DFT results

1. C [Fd-3m], cobalt at a substitutional site (Co_{C}), charge -2, spin 3/2, about Td symmetry, nucleus: C with 4 C at 1.54 Å, 4.62 Å from the atom with the most spin, mean of 4 alike: HSE06 hybrid DFT principal ¹³C hyperfine value (smallest in size) 1.03 MHz, principal ¹³C hyperfine value (middle in size) 1.03 MHz, principal ¹³C hyperfine value (largest in size) 1.48 MHz, core-polarization part of the isotropic ¹³C hyperfine coupling 0.00 MHz
2. 4H-SiC [P63mc], Cd on Si's site, 4H polytype, charge 0, spin 1, on the hexagonal site of Si, about Cs symmetry, nucleus: C with 4 Si at 1.88 to 1.89 Å, 2.89 Å from the atom with the most spin: HSE06 hybrid DFT principal ¹³C hyperfine value (smallest in size) 4.19 MHz, principal ¹³C hyperfine value (middle in size) 4.25 MHz, principal ¹³C hyperfine value (largest in size) 12.2 MHz, core-polarization part of the isotropic ¹³C hyperfine coupling -2.77 MHz